We ran LAK ΔSCF on r2SCAN geometries on an O atom (of a hydroxyl; neighbours Zn at 2.03 Å (which has 4 O), Zn at 2.08 Å (4 O), Zn at 2.10 Å (4 O); H at 0.966 Å; 0.97 Å from the defect) at interstitial H (charge +1; as a hydroxyl; nearest metals Zn at 2.7 Å, Zn at 2.7 Å, Zn at 2.7 Å, Zn at 3.5 Å and In at 3.8 Å) in InGaZnO4 in a low-density amorphous state at 5.24 g/cm³ (remark: a learned potential made the glass; without the cell's charged background, about 0.2 eV higher per unit of positive charge) and found that its core-electron binding energy shift ΔCEBE of O 1s from the O mean in the defect-free film is 1.97 eV.
We ran PBE0-D3(BJ)//ωB97X-D3(BJ) on the gas-phase dissociative ionization e⁻ + Ta(NtBu)(OH) → Ta(NtBu) + OH⁺ + 2 e⁻ (remark: not checked against measurements) and found that its thermochemical reaction threshold ΔE(0 K) is 18.06 eV.
When the reaction Mo((CH3)3CNH)((CH3)3CN)(NH)* → Mo((CH3)3CN)(NH)* + (CH3)3CNH* on Mo/N-terminated β-Mo2N(001) is calculated with rev-vdW-DF2 (remark: the program warned about an electronic state), the breaking Mo-N bond distance at the TS is 2.83 angstrom, the abs(ν_imag) at the TS, rigid slab is 112 1/cm, the q_Bader(ads) at the TS is -1.18 e and the ΔZPE‡ (forward) is -0.04 eV.
When an In atom (neighbours O at 2.09, 2.14, 2.18, 2.26 and 2.31 Å; nearest metal Ga at 3.18 Å; 2.24 Å from the defect) at an O vacancy (charge +1; the missing O was bonded to 2 In and 1 Ga; nearest metals Ga at 1.8 Å, In at 2.2 Å, In at 2.6 Å, In at 3.2 Å and In at 3.4 Å) in a-InGaO (In:Ga = 2:1) is calculated with HSE06 on r2SCAN geometries (remark: not checked against measurements; a learned potential made the glass; it may ionize in a larger cell; this method's Ga and In couplings were 30 to 70% too small in two measured radicals; the isotropic part lacks core polarization; this form is never the stable one in HSE06), the isotropic ¹¹⁵In HFCC is 878 MHz, the smallest-magnitude eigenvalue of the In-115 hyperfine matrix is 847 MHz, the intermediate-magnitude principal value of the ¹¹⁵In hyperfine tensor is 850 MHz and the principal ¹¹⁵In hyperfine coupling constant of greatest magnitude is 937 MHz.
When Ge on As's site in As2Se3 [C2/m] (on the 4i site with 6 Se neighbours at a mean 2.68 Å) is calculated with r2SCAN+rVV10 with HSE06 band edges (remark: this method missed its lab check), the highest thermodynamically stable charge state is 1 e and the lowest thermodynamically stable charge state is -1 e.
We ran PBEsol on a B1-SrO/B1-BaO (001) superlattice (2 and 2 cation planes in turn, stress-free, space group P4/nmm, pseudocubic axes a ≤ b, single domain at 0 K and fixed strain) (remark: not checked against measurements) and found that its orientationally averaged static dielectric constant is 37.9, its total (electronic + ionic) out-of-plane dielectric constant is 35.8, its ε_a(0) is 39.0, its static relative permittivity along the b axis is 39.0 and its static ε_r along c is 35.8.
We ran r2SCAN+rVV10//rev-vdW-DF2 on the reaction Al(N(CH3)2)Cl* → Al(N(CH3)2)* + Cl* on Al/Co-terminated CoAl(110) (remark: the same calculation in rev-vdW-DF2 missed its lab check; the slab's lower magnetic state isn't used) and found that its activation energy from the adsorbed reactant is 0.36 eV.
When C2H2 adsorbed on hydroxylated α-Al2O3(0001) with 15.3 × 10¹⁴ bridging OH per cm² (coverage 0.73 per nm², intact) is calculated with rev-vdW-DF2//r2SCAN+rVV10 (remark: not checked against measurements), the binding energy to the surface (negative if bound) is -0.32 eV.